rev-vdW-DF2 run on α-cristobalite SiO2(101) surface with 4.9 single silanol groups per nm², band of the Hf-Cl stretch of Cl bonded to Hf (one mode per cell) at the reacting site after the step La-O-H* + HfCl4 → La-O-HfCl3* + HCl (earlier: LaCp3 binds at O-H and loses Cp as CpH, then H2O replaces the grafted group's Cp with OH, releasing CpH (twice)), computational cell 1.6 nm² in area (remark: such values missed their lab check in r2SCAN+rVV10; the product may have lower forms; less sure, as it couples to atoms that were held) finished: vibrational frequency in the harmonic approximation = 351 cm-1